First-principles data

* orthorhombic CoSO4 in Cmcm: PBEsol+U net spin moment 0.5 μB per atom
* hexagonal Ta2Cr3Si in P63/mmc: GGA-PBE net spin moment 0.0 μB per atom
* monoclinic Au2CoGeO4 in Pc: r²SCAN net spin moment 0.0 μB per atom
* B2 TiCu in Pm-3m: r²SCAN net spin moment 0.5 μB per atom
* orthorhombic MnNiCl4 in Cmmm, sheared by +2.25% between the [001] and [010] axes: PBEsol+U net spin moment 0.5 μB per atom
* Mn7SnO12 in R-3: r²SCAN net spin moment 1.4 μB per atom
* antiperovskite Co3ZnN, FM: GGA-PBE net spin moment 0.6 μB per atom
* SrVSb2 in I4/mmm: GGA-PBE (remark: not the ground state) net spin moment 0.2 μB per atom